Computed values

Crystal  Symmetry  System  Theory  Remark  Volume change per Bi atom relative to the pure host [Å^3]
W  Im-3m  ordered alloy with Bi on 1 of 16 W sites, neutral W15Bi cell of symmetry Pm-3m  r2SCAN meta-GGA  good to about 1 Å³  6.1